Simulation summary

1. GeSn₅N₈ [I-4, no. 82]: PET-OMat-S (machine-learned potential) bulk modulus 90 GPa
2. Co2NiAl6 [P-3m1]: PET-OMat-S (machine-learned potential) bulk modulus 112 GPa
3. Ca2SnPCl3 [P4/mmm]: PET-OMat-S (machine-learned potential) bulk modulus 41 GPa
4. InScN₂ [P3m1, no. 156]: PET-OMat-S+D3(BJ) (machine-learned potential) bulk modulus 185 GPa
5. Y₂PF₃ [Cmmm, no. 65]: PET-MAD-S 1.6 (machine-learned potential) bulk modulus 64 GPa
6. Cd5ZnS5Se [P3m1]: PET-OMAD-S (machine-learned potential) bulk modulus 60 GPa
7. B₂AlSb₃ [C222₁, no. 20]: r2SCAN bulk modulus 81 GPa
8. AuIn₂Sb₃ [Imm2, no. 44]: PET-OMat-S (machine-learned potential) bulk modulus 40 GPa
9. CdHg₄SeTe₄ [R3m, no. 160]: Stillinger-Weber (force field) bulk modulus 44 GPa
10. Cd2MgS2Se [P3m1]: PBE bulk modulus 51 GPa
11. Ga5AlN6 [Cm]: GFN1-xTB (tight binding) bulk modulus 98 GPa
12. Al₃InO₆ [R-3, no. 148], R3 order with 12% unlike pairs: MACE-MPA-0 (machine-learned potential) bulk modulus 208 GPa
13. AlScLu₂O₆ [P4/mmm, no. 123]: MACE-MPA-0 (machine-learned potential) bulk modulus 183 GPa
14. rock-salt barium sulfide [Fm-3m, no. 225]: PET-OMat-S+D3(BJ) (machine-learned potential) bulk modulus 43 GPa; vs experiment: bulk modulus = 55.1 GPa (powder, isothermal, pressure derivative assumed 5.5, static compression)
15. V₂Nb₃N₅ [R-3m, no. 166]: PET-OMat-S (machine-learned potential) bulk modulus 276 GPa
16. Ga₂AuAgO₄ [P-6m2, no. 187]: PBEsol bulk modulus 165 GPa
17. Ca4Bi2O [I4/mmm]: r2SCAN bulk modulus 50 GPa
18. half-Heusler PtScSb: PBE bulk modulus 113 GPa
19. InTlNa₂ [F-43m, no. 216]: PBE bulk modulus 20 GPa
20. Ti₂NiMgO₆ [R3, no. 146]: SevenNet-l3i5+D3(BJ) (machine-learned potential) bulk modulus 172 GPa
21. BiCa₂Cl [P3m1, no. 156]: LDA bulk modulus 32 GPa
22. Zn₂STe [P3m1, no. 156]: PET-OMat-S+D3(BJ) (machine-learned potential) bulk modulus 59 GPa
23. fcc copper: PW91 bulk modulus 139 GPa; vs experiment: bulk modulus = 138 GPa (fcc)
24. CdMgGe₂O₆ [R3, no. 146]: SevenNet-l3i5+D3(BJ) (machine-learned potential) bulk modulus 162 GPa